Simulation summary

At the LC-ωPBE-D3(BJ)/SMD//B3LYP-D4 level, the breaking of the silicon-silicon bond in Si(OH)₃-SiF₃ (a molecular model of silicon) by HF under aqueous conditions (extra explicit waters: 3, etchant: 1 M, mechanism: associative) (remark: this method missed its lab check; in ωB97M-V/SMD it lies below a neighboring minimum, so is no barrier from that side) shows a Gibbs energy of the third transition state relative to the separated reactants (H transfer, 25 °C) of 13.0 kJ/mol.
According to detailed balance with unit sticking on r2SCAN+rVV10//rev-vdW-DF2, Hdmap adsorbed on Al/Cu-terminated η2-CuAl(001) (axes b < c < a) (Hdmap: 1-dimethylamino-2-propanol) (remark: the same calculation in rev-vdW-DF2 missed its lab check on binding energies) has a log10 of the desorption rate constant in s⁻¹ (200 °C) of 1.4, a log10 of the desorption rate constant in s⁻¹ (300 °C) of 4.4 and a log10 of the desorption rate constant in s⁻¹ (400 °C) of 6.4.
According to ωB97X-D3(BJ), the gas-phase silylation TaH3Cp2 + Si2H6 → TaH2(SiH3)Cp2 + SiH4 has an activation entropy at 298 K and 1 bar (from separated reactants, singlet path) of -170.8 J/(mol K) and a zero-point contribution to the activation enthalpy (from separated reactants, singlet path) of 11.2 kJ/mol.
At the optB88-vdW on rev-vdW-DF2 geometries level, an ordered monolayer of the alcohol C12H26O (R-OH → RO* + ½ H2, R = dodecyl) on bare Ag(111) (remark: this kind of calculation missed its lab check) shows a packing density with the lowest energy per molecule (out of 3.97, 4.63 and 5.56) of 4.63 molecules/nm².
At the DFT-PBEsol level, polar Pca2₁ HfO₂ with cation-site fractions of 3.12% Si and 3.12% Ce (zero stress, one Hf₃₀SiCeO₆₄ special quasirandom structure (SQS)) (remark: not checked against measurements; uncertain, as one strain is very soft) shows a Hill bulk modulus of 206 GPa and a Hill shear modulus of 102 GPa.
According to HSE06 on r2SCAN geometries, an O atom (bonded to 1 In, 1 Ga and 2 Zn at 1.89 to 2.31 Å) in a-In–Ga–Zn–O with cation ratio In:Ga:Zn = 2:1:3 (defect-free, melt-quenched sample 7) (remark: such values missed their lab check; a learned potential made the glass) has a quadrupole coupling C_Q of ¹⁷O of -2.06 MHz.
At the HSE06 on r2SCAN geometries level, a Ga atom (bonded to 4 O at 1.80 to 1.90 Å) in a-In–Ga–Zn–O with cation ratio In:Ga:Zn = 3:2:1 (defect-free, melt-quenched sample 7) (remark: such values missed their lab check; a learned potential made the glass) shows a quadrupole coupling C_Q of ⁷¹Ga of 19.3 MHz.
According to harmonic transition-state theory on optB88-vdW//rev-vdW-DF2, the reaction TiCpCl3* → Ti(cyclo[CCHCHCHCH])Cl3* + H* on Si-terminated C54-TiSi2(111) precovered with 8.8 Si per nm² (slab cell with a surface area of 1.36 nm²) (remark: the same calculation in rev-vdW-DF2 missed its lab check on clean surfaces' barriers; the barrier may be far too high, as the top wasn't joined to the reactant; no saddle, as the path falls straight to the products; may be too fast, as any rise to the separated fragments isn't counted) has a log10 of the forward rate constant in s⁻¹ (200 °C) of 2.1, a log10 of the forward rate constant in s⁻¹ (300 °C) of 3.9, a log10 of the forward rate constant in s⁻¹ (400 °C) of 5.1 and a log10 of the reaction probability per collision from the gas (300 °C) of -7.4.
At the HSE06 ΔSCF on r2SCAN+rVV10 geometries level, a C atom (bonded to 3 H and C) of intact adsorbed Pt(MeCp)Me3 on amorphous InGaZnO₄ with 6.9 OH groups/nm² (coverage = 0.86/nm2) (remark: not checked against measurements; one small patch, and a learned potential made the glass; the surface is metastable, as it has a lower form; partly dissociated, with a bond stretched by over 18%; a bond of the surface opens) shows a core-level C 1s binding-energy shift (relative to C bonded to 3 H and C in gaseous Pt(MeCp)Me3) of -1.07 eV.
According to PBEsol on HSE06 geometries, an Y-on-Al substitution complexed with a Ga-on-Al substitution in alpha-Al₂O₃ (charge -1, spin 1/2, about C1 symmetry, nucleus: O with 2 Al at 1.70 to 1.78 Å and 1 Y at 2.03 Å, 2.39 Å from the atom with the most spin) (remark: this charge is never the stable one) has an isotropic ¹⁷O hyperfine coupling a of -65.3 MHz, an axial ¹⁷O hyperfine coupling b (A∥ = a + 2b) of -12.3 MHz, a quadrupole coupling eQVzz/h of ¹⁷O of -2.33 MHz and a net spin on the atom (in its Voronoi cell) of 0.091 electrons.
According to optB88-vdW//rev-vdW-DF2, adsorbed SiH₂Cl on NiSi(111) (mixed Ni/Si termination, CO precoverage 8.6 nm⁻²) (slab cell with a surface area of 1.16 nm²) (remark: the same calculation in rev-vdW-DF2 missed its lab check on clean surfaces; the layer rearranges into a higher form than its reference, and a lower one may exist) has a formation energy (against SiH4(g), HCl(g) and H2(g)) of -1.17 eV and a change in adsorption energy from the clean surface (positive if weaker) of 0.66 eV.
At the level of a collision-limit estimate on CCSD(T)//PBE0-D3(BJ), the gas-phase reaction Zr(nPr)(OMe)3 → Zr(OMe)3 + nPr (remark: not checked against measurements) shows a log10 of an upper bound on the high-pressure rate constant in s⁻¹ (400 °C) of -1.7.
At the HSE06-D3(BJ)//r2SCAN+rVV10 with a ωB97M-V cluster correction level, the reaction O-AlMe2* + glycol → O-AlMe(OCH2CH2OH)* + CH4 (co-reactant's ligand exchange; following O-H* + AlMe3 → O-AlMe2* + CH4; the grafted Al is bonded to one O and one OH of the surface) on (101) surface of α-cristobalite SiO₂ with 4.9 Q³ silanols per nm² (A_cell = 1.63 nm²) (remark: not checked against measurements; includes a rearrangement of the surface) shows an adsorption energy before reaction (negative if bound) of -1.20 eV.
At the ωB97M-V//ωB97X-D3(BJ) level, the gas-phase dissociative ionization e⁻ + YH(tBu)2 → YH(tBu) + tBu⁺ + 2 e⁻ (remark: not checked against measurements) shows a thermochemical threshold energy at 0 K of 9.16 eV.
According to RPBE, cubic ZnSe in F4̄3m (under (111)[11̄0] shear, all other stress components relaxed) (remark: the same calculation in r2SCAN missed its lab check) has an ideal shear strength (first peak of the true stress) of 4.63 GPa.
According to hybrid DFT (HSE06), a P-on-Se substitution in tetragonal MgZnSe₂ in P4̄m2 (atomically ordered alloy) (remark: a charge may not be stable; a further charge may be stable; not checked against measurements) has a highest stable charge of 3 e.
At the RPBE level, a single Bi adatom at an A step (with a square microfacet) of Co(0001) shows a distance to the nearest Co atom (at the step's foot) of 2.73 Å, a Bader charge (at the step's foot) of 0.09 e and a magnitude of its Hirshfeld spin moment (at the step's foot) of 0.13 μB.
At the rev-vdW-DF2 level, the reaction Ir(MeCp)(chd)* → Ir(cyclo[CH2CHCHCHCHCH])(MeCp)* + H* on Ir(211) (chd: 1,3-cyclohexadiene) (remark: this method missed its lab check; an adsorbate's ring lies on the surface, and has nearly left its metal; DFT didn't follow the whole path) shows an activation barrier from the adsorbed reactant of 0.96 eV.
At the HSE06 on r2SCAN geometries level, an O atom (bonded to 3 Ga at 1.86 to 1.92 Å) in a-In–Ga–Zn–O with cation ratio In:Ga:Zn = 1:2:1 (defect-free, melt-quenched sample 8) (remark: such values missed their lab check; a learned potential made the glass) shows a quadrupole coupling C_Q of ¹⁷O of 4.71 MHz.
At the r2SCAN+rVV10//rev-vdW-DF2 level, the dissociation of Co(CH₂CHCH₂)(CO)₃* into Co(CO)₃* and CH₂CHCH₂* on the Co/Si-terminated CoSi(100) surface precovered with 14.1 Si atoms per nm² (slab cell with a surface area of 1.56 nm²) (remark: the same calculation in rev-vdW-DF2 missed its lab check on clean surfaces' barriers; the surface itself rearranges; the barrier may be far too high, as the path may not begin at the reactant's lowest pose; the energy of spin polarization is rev-vdW-DF2's; DFT didn't follow the whole path; the slab's lower magnetic state isn't used) shows an activation barrier from the adsorbed reactant of 1.17 eV.
At the HSE06-D3(BJ)//r2SCAN+rVV10 with a ωB97M-V cluster correction level, the etch step (*Ge)3GeH + I(g) → (*Ge)3Ge• + HI(g) (I• taking H) on Ge(111):H (1 H per top Ge) (A_cell = 1.25 nm²) (remark: not checked against measurements; without the halogen atom's spin-orbit coupling) shows a reaction energy (from the separated reactants to the separated products) of -0.11 eV.
According to r2SCAN+rVV10, originally adsorbate-free Si(111) in the (2×2) adatom/rest-atom reconstruction, with 2.6 I nm⁻² added by adsorption (1.53 nm² slab cell) (remark: a rebuilt layer, which a real surface needn't reach; from a provisional projection) has a mean ICOHP of the intact back bonds to Si before the modification (surface Si bonded to 1 I of the added atoms) of -4.80 eV and a mean ICOHP of the intact back bonds to Si after the modification (surface Si bonded to 1 I of the added atoms) of -4.87 eV.
At the HSE06 (partly with r2SCAN force constants) + T-matrix and Boltzmann transport level, a Co-on-Sn substitution in rutile SnO₂ (charge state q = 0, spin S = 1/2, defect density 1×10²⁰ cm⁻³) (remark: the same calculation in r2SCAN missed its lab check; leaves out scattering by the defect's spin or reorientation) shows a mean phonon-defect scattering rate from the force-constant change alone (1.5 THz) of 0.24 ns⁻¹, a mean phonon-defect scattering rate from the force-constant change alone (2 THz) of 0.86 ns⁻¹, a mean phonon-defect scattering rate from the force-constant change alone (3 THz) of 11 ns⁻¹, a mean phonon-defect scattering rate from the force-constant change alone (4 THz) of 47 ns⁻¹, a mean phonon-defect scattering rate from the force-constant change alone (6 THz) of 50 ns⁻¹ and a mean phonon-defect scattering rate from the force-constant change alone (8 THz) of 80 ns⁻¹.
According to hybrid DFT (HSE06), C on O's site with added H near the interface of amorphous HfO2 on amorphous InGa3Zn2O8 (1.9 Å into the amorphous InGa3Zn2O8 from interface 1) (remark: one site in one model; includes a wider rearrangement of the stack; not checked against measurements) has a binding energy (positive if bound) relative to a free H atom (charge +1 before and after) of 3.84 eV, a binding energy (positive if bound) relative to a free H atom (charge 0 before and after) of 2.39 eV and a binding energy (positive if bound) relative to a free H atom (charge -1 before and after) of 4.56 eV.